interstitial hydrogen in amorphous indium zinc oxide (In:Zn = 1:2), 156-atom sample no. 6 by r2SCAN + transition-state theory (remark: a learned potential made the glass; not checked against measurements) → ratio of proton to deuteron diffusivity at 100 °C 1.5, ratio of proton to deuteron diffusivity at 200 °C 1.3, ratio of proton to deuteron diffusivity at 300 °C 1.3, ratio of proton to deuteron diffusivity at 400 °C 1.2
interstitial H in amorphous In2O3 (in cells of 150 atoms), 150-atom sample no. 5 by r2SCAN + transition-state theory (remark: a learned potential made the glass; not checked against measurements) → ratio of proton to deuteron diffusivity at 100 °C 2.2, ratio of proton to deuteron diffusivity at 200 °C 1.9, ratio of proton to deuteron diffusivity at 300 °C 1.7, ratio of proton to deuteron diffusivity at 400 °C 1.6
H_i in a-In-Ga-Zn-O (In:Ga:Zn = 2:1:3), 162-atom sample no. 3 by r2SCAN + transition-state theory (remark: a learned potential made the glass; not checked against measurements) → ratio of proton to deuteron diffusivity at 100 °C 1.6
interstitial hydrogen in amorphous gallium zinc oxide (Ga:Zn = 2:1), 168-atom sample no. 3 by r2SCAN + transition-state theory (remark: a learned potential made the glass; not checked against measurements) → ratio of proton to deuteron diffusivity at 100 °C 1.9